| crystal | space group | method | result |
|---|---|---|---|
| ErTi2Ga4 | I4/mmm | DFT (r2SCAN) | mean on-site force constant Φ_ii of Er 117 N/m; mean on-site force constant Φ_ii of Ti 139 N/m; mean on-site force constant Φ_ii of Ga 105 N/m |
| orthorhombic thallium manganese trichloride (TlMnCl3) | Pnma | r2SCAN+U+rVV10 | mean on-site force constant Φ_ii of Tl 28 N/m; mean on-site force constant Φ_ii of Mn 86 N/m; mean on-site force constant Φ_ii of Cl 57 N/m |
| tetragonal Na5ErMo4O16 | I41/a | DFT (r2SCAN) | mean on-site force constant Φ_ii of Na 52 N/m; mean on-site force constant Φ_ii of Er 204 N/m; mean on-site force constant Φ_ii of Mo 947 N/m; mean on-site force constant Φ_ii of O 256 N/m |
| monoclinic Ag2MnSb2S6 | C2/m | DFT (r2SCAN) | mean on-site force constant Φ_ii of Ag 42 N/m; mean on-site force constant Φ_ii of Mn 68 N/m; mean on-site force constant Φ_ii of Sb 121 N/m; mean on-site force constant Φ_ii of S 74 N/m |
| tetragonal SrZnPF | P4/nmm | DFT (r2SCAN) | mean on-site force constant Φ_ii of Sr 102 N/m; mean on-site force constant Φ_ii of Zn 82 N/m; mean on-site force constant Φ_ii of P 119 N/m; mean on-site force constant Φ_ii of F 81 N/m |
| tetragonal strontium gallium sulfide (SrGa2S4) | I422 | DFT (r2SCAN) | mean on-site force constant Φ_ii of Sr 53 N/m; mean on-site force constant Φ_ii of Ga 194 N/m; mean on-site force constant Φ_ii of S 134 N/m |
| Na4UMo4O16 | I41/a | r2SCAN+U | mean on-site force constant Φ_ii of Na 47 N/m; mean on-site force constant Φ_ii of U 267 N/m; mean on-site force constant Φ_ii of Mo 940 N/m; mean on-site force constant Φ_ii of O 250 N/m |
| EuZrS3 | Pnma | DFT (r2SCAN) | mean on-site force constant Φ_ii of Eu 73 N/m; mean on-site force constant Φ_ii of Zr 150 N/m; mean on-site force constant Φ_ii of S 106 N/m |
| hexagonal elpasolite Cs2NaCrF6 | - | r2SCAN+U | mean on-site force constant Φ_ii of Cs 41 N/m; mean on-site force constant Φ_ii of Na 64 N/m; mean on-site force constant Φ_ii of Cr 456 N/m; mean on-site force constant Φ_ii of F 103 N/m |
| Rb2NbF6 | P-3m1 | DFT (r2SCAN) | mean on-site force constant Φ_ii of Rb 35 N/m; mean on-site force constant Φ_ii of Nb 532 N/m; mean on-site force constant Φ_ii of F 100 N/m |
| trigonal BaSrZn2O2Te2 | P3m1 | DFT (r2SCAN) | mean on-site force constant Φ_ii of Ba 96 N/m; mean on-site force constant Φ_ii of Sr 80 N/m; mean on-site force constant Φ_ii of Zn 120 N/m; mean on-site force constant Φ_ii of O 128 N/m; mean on-site force constant Φ_ii of Te 96 N/m |
| calciborite (CaB2O4) | Pccn | DFT (r2SCAN) | mean on-site force constant Φ_ii of Ca 149 N/m; mean on-site force constant Φ_ii of B 587 N/m; mean on-site force constant Φ_ii of O 394 N/m |
| K3NaTh2O6 | C2/c | DFT (r2SCAN) | mean on-site force constant Φ_ii of K 46 N/m; mean on-site force constant Φ_ii of Na 35 N/m; mean on-site force constant Φ_ii of Th 331 N/m; mean on-site force constant Φ_ii of O 110 N/m |
| orthorhombic triboron silicide (SiB3) | Imma | DFT (r2SCAN) | mean on-site force constant Φ_ii of Si 239 N/m; mean on-site force constant Φ_ii of B 345 N/m |
| monoclinic Na2Tl2B10O17 | C2/c | DFT (r2SCAN) | mean on-site force constant Φ_ii of Na 49 N/m; mean on-site force constant Φ_ii of Tl 26 N/m; mean on-site force constant Φ_ii of B 613 N/m; mean on-site force constant Φ_ii of O 438 N/m |
| tetragonal beryllium diiodide (BeI2) | I41/acd | r2SCAN+rVV10 | mean on-site force constant Φ_ii of Be 96 N/m; mean on-site force constant Φ_ii of I 79 N/m |